| Compound | Space group | System | Functional | Remark | Energy relative to the Ibam ordering [meV per atom] |
|---|---|---|---|---|---|
| LiGaSe$_2$ | Pccm | Pccm order with 50% unlike pairs | PET-OMat-S (machine-learned potential) | doubtful: it includes the strain energy of another functional's geometry | 8.052 |